compound; space group; case; theory; remark; E_form [eV]
CsTaP2O8; #12; neutral P self-interstitial (P_i), 48-atom cell, from the pure elements; LDA; doubtful: it includes the strain energy of another functional's geometry; 3.0
BaAuIn2Si; #107; neutral Si on the Au site (Si_Au), 25-atom cell, from the pure elements; PET-OMat-S (machine-learned potential); -; 1.4
InGaPSb; #8; neutral Ga vacancy (V_Ga) (next to 3 P and 1 Sb), 36-atom cell, from the pure elements; PET-OMat-S+D3(BJ) (machine-learned potential); -; 2.6
Sn5Ge6C; #8; neutral C self-interstitial (C_i), 36-atom cell, from the pure elements; r²SCAN+D3(BJ)-ATM; doubtful: it includes the strain energy of another functional's geometry; 1.2
SrMg2PtIn; #107; neutral In on the Pt site (In_Pt), 25-atom cell, from the pure elements; HSE06; doubtful: it includes the strain energy of another functional's geometry; 1.6
B5N3P2; R3m; neutral P-on-B antisite (site 3 of 5), 40-atom cell, from the pure elements; HSE06; doubtful: it includes the strain energy of another functional's geometry; 6.0
Ga4Al4As7Sb; #8; neutral As vacancy (V_As) (site 1 of 7), 32-atom cell, from the pure elements; LDA; doubtful: it includes the strain energy of another functional's geometry; 3.2
Cd2Zn2Se3Te; #6; neutral Te self-interstitial (Te_i), 32-atom cell, from the pure elements; MACE-MPA-0 (machine-learned potential); -; 1.7
ScTi4Rh5; #123; neutral Ti on the Rh site (Ti_Rh) (site 2 of 3), 40-atom cell, from the pure elements; optB88-vdW; doubtful: it includes the strain energy of another functional's geometry; 1.8
SrIr4Zn8; #12; neutral Ir on the Zn site (Ir_Zn) (next to 4 Ir and 6 Zn), 26-atom cell, from the pure elements; r2SCAN; -; 0.7
TaRuCoGa; #216; neutral Ta on the Ga site (Ta_Ga), 32-atom cell, from the pure elements; r²SCAN+rVV10; doubtful: it includes the strain energy of another functional's geometry; 0.6
RbNaHgF6; P312; neutral F interstitial, 27-atom cell, from the pure elements; PBEsol; -; -0.1